{"formula": "ZrC", "sg": "Fm-3m", "case": "in tension along [111], other stresses relaxed", "xc": "RPBE", "remark": "not checked against measurements; in r2SCAN an instability sets in before the peak", "ε_eng at peak tensile stress [%]": 35}
{"formula": "monoclinic HfO2(-111) hydroxylated to 2.3 bridged and 2.3 terminal OH groups/nm²", "case": "surface O atom (bonded to 2 Hf, and to Ge of the adsorbate; 0.7 Å below the adsorbate-free surface's top heavy atom) beside reacted GeCl4 (split into Cl3Ge (on Hf and O) and Cl (on Hf)), at a coverage of 0.76/nm²", "xc": "r2SCAN ΔSCF on r2SCAN+rVV10 geometries", "remark": "its lab check passed, but had no case like this; other products may be lower", "O 1s core ionization energy (relative to the vacuum level of the surface with no adsorbate, calibrated using one experimental peak) [eV]": 535.39, "O 1s core-level shift with respect to the substrate line [eV]": 0.19, "initial-state part of BE(O 1s) − BE(substrate O 1s) [eV]": -0.03, "final-state contribution to the O 1s core-level shift relative to the substrate peak [eV]": 0.22}
{"formula": "the aqueous cleavage of the W-O bond of WO2(OH)-OWO2OH (a cluster model of WO3) by NH3", "case": "3 further explicit waters, etchant at 1 mol/L, a path on which the metal first binds the new group", "xc": "PBE0-D3(BJ)/SMD//B3LYP-D4", "remark": "this method missed its lab check; the metal has fewer neighbors than in many solids, so may react far more easily than its film; the metal may hold too few waters; ωB97M-V's barriers on metals are below measured ones; forms with a further bridge, which can be much lower, were left out", "free energy of activation ΔG_act (25 °C, max. rise from reactants or any prior minimum) [kJ/mol]": 65.3, "log₁₀(k_TST/s⁻¹) per bond (25 °C, [etchant] = 1 M)": 1.3}
{"formula": "diamond cubic Si", "sg": "Fd-3m", "case": "interstitial Zn, neutral", "xc": "r2SCAN + T-matrix", "remark": "not checked against measurements", "lowest resonance frequency of phonon scattering from scattering phase shifts, sharp and broad resonances alike [THz]": 2.8}
{"formula": "subsurface interstitial F under the N-terminated ε-TaN(10-11) surface", "case": "1.2 F atoms/nm², most stable site 2.15 to 4.3 Å deep", "xc": "rev-vdW-DF2", "remark": "this method missed its lab check on pure metals", "fluorine incorporation energy for μ_F = E(HF) − ½ E(H2) (gas-phase references, negative if exothermic) [eV]": 1.45, "ΔE relative to on-surface F [eV]": 3.86}
{"formula": "diamond (C)", "case": "substitutional vanadium, spin-polarized, total moment 1 μB at charge state 0 and 2 μB at charge state -1", "xc": "HSE", "remark": "such energies were too low in their lab check", "vertical emission energy for radiative electron capture at charge state 0 [eV]": 2.24, "E_opt (vertical), electron photoionization to the conduction band from charge -1 [eV]": 2.34, "vertical emission energy for radiative capture of a hole by the defect in charge state -1 [eV]": 2.95, "E_abs for hole photoemission to the valence band from q = 0 (vertical) [eV]": 3.05}
{"formula": "3C-SiC", "case": "Ge–vacancy pair moving on the Si sublattice, path: the lowest for long-range travel, charge -1", "xc": "GGA-PBEsol", "remark": "a change of spin could lower the barrier; a rival form or path lies close; not checked against measurements", "activation volume for migration (positive when the barrier increases with pressure) [Å^3]": -0.4, "biaxial strain sensitivity of the activation energy for migration, (001) plane, tension positive, signed minimum over orientations [meV/%]": -78, "rate of change of the diffusion barrier with equibiaxial tensile strain in the (001) plane, highest value over orientations [meV/%]": 147, "(∂Em/∂ε)_min over orientations, uniaxial stress along [110], tension positive [meV/%]": -41, "highest change in migration barrier per unit tensile strain over all orientations, uniaxial stress along [110] [meV/%]": 130}
{"formula": "Ge-doped Zn2SnO4 (P4122), 6.25% Ge_Zn, 1.5×10²¹ cm⁻³", "case": "dopants: neutral and periodic, site neighbors: 4 O, lattice: undoped r2SCAN, site symmetry: 2, SOC: off", "xc": "LAK on r2SCAN geometries", "remark": "not checked against measurements; another form is close in energy, and other methods may prefer it", "computed mean energy of the in-gap impurity band above the valence band maximum [eV]": 1.85, "computed bottom of the impurity band in the band gap, measured from the valence band maximum [eV]": 1.37, "computed upper edge of the dopant-induced band in the gap with respect to the valence-band maximum [eV]": 1.94, "occupancy of the in-gap impurity band [%]": 100, "Ge character of the in-gap impurity band [%]": 29, "projection of the in-gap impurity band onto the atoms adjacent to Ge [%]": 45}
{"formula": "aqueous-phase reaction of OH⁻ with Si(SiH3)2(OH)-SiH3 (Si cluster model) that breaks the Si-Si bond", "case": "microsolvated by 2 extra waters, 1 mol/L etchant, associative route", "xc": "ωB97M-V/SMD//B3LYP-D4", "remark": "this method missed its lab check", "electronic energy of the product complex relative to the isolated reactants [kJ/mol]": -156.1}
{"formula": "wurtzite GaN", "case": "complex of Mn incorporated on the Ga sublattice and Li incorporated on the Ga sublattice, charge 0, spin 1, about Cs symmetry, nucleus: Ga with 4 N at 1.87 to 2.04 Å, 3.21 Å from the atom with the most spin, mean of 2 alike", "xc": "HSE", "remark": "the isotropic part lacks core polarization", "⁶⁹Ga isotropic hyperfine coupling [MHz]": 23.7, "⁶⁹Ga anisotropic hyperfine parameter b (A∥ = a + 2b) [MHz]": 1.71}
{"formula": "amorphous TiSi2O6", "case": "one Kr atom, at one cell's bottleneck, in a ring of 3 Ti, 4 Si and 7 O atoms, centred 2.19 Å from the nearest atom of the undisturbed glass, closest contact Kr to O 2.66 Å", "xc": "r2SCAN on r2SCAN+rVV10 geometries", "remark": "not checked against measurements; a learned potential made the glass", "activation energy for permeation, from the gas phase to the top of the easiest path through the glass [eV]": 2.37}
{"formula": "a-Ga2O3", "case": "Ga atom (neighbours O at 1.88, 1.93, 1.97, 2.02 and 2.24 Å; nearest metal Ga at 2.70 Å; 3.68 Å from the defect) at an O vacancy (charge +2; the missing O was bonded to 3 Ga; nearest metals Ga at 1.7 Å, Ga at 2.0 Å, Ga at 2.8 Å, Ga at 3.3 Å and Ga at 3.3 Å)", "xc": "LAK on r2SCAN geometries", "remark": "such values missed their lab check; a learned potential made the glass; includes a lasting rearrangement of the glass; the sign means little, as η is near 1", "⁷¹Ga quadrupole coupling constant (C_Q) [MHz]": 32.5, "quadrupolar asymmetry parameter ηQ": 0.88}
{"formula": "diffusion of the interstitial O in bulk fluorite CoSi2", "xc": "r²SCAN", "remark": "not checked against measurements", "migration energy [eV]": 1.15}
{"formula": "a-Ga-Zn-O (cation ratio Ga:Zn = 1:2)", "case": "Zn atom (bonded to 4 O at 1.94 to 2.03 Å), sample 4, generated by quenching, no defect introduced", "xc": "HSE06 on r2SCAN geometries", "remark": "such values missed their lab check; a learned potential made the glass; the sign means little, as η is near 1", "electric quadrupole interaction constant C_Q(⁶⁷Zn) [MHz]": -16.0}
{"formula": "α-SnO", "case": "complex of an O vacancy and In incorporated on the Sn sublattice, charge -1, atom: In with 3 O at 2.35 to 2.38 Å, part of the defect", "xc": "r2SCAN ΔSCF", "remark": "such values missed their lab check, which had only other elements", "In 3d core-level shift with respect to In_Sn in the -1 charge state [eV]": -0.04, "In 3d initial-state CLS vs. In_Sn (q = -1) [eV]": 0.13, "final-state contribution to the In 3d core-level shift relative to In on the Sn site in charge state -1 [eV]": -0.17}
{"formula": "wurtzite AlN", "case": "Pd incorporated on the Al sublattice, charge state -3", "xc": "PBEsol (partly with r2SCAN force constants) + T-matrix", "remark": "not checked against measurements; the defect's scattering is probably a little low; a charged defect's resonance can depend on the cell's size; from a small supercell, whose images affect the defect strongly; rough, as an atom is too loosely held to be harmonic", "lowest resonance frequency of phonon scattering from scattering phase shifts, sharp and broad resonances alike [THz]": 0.95}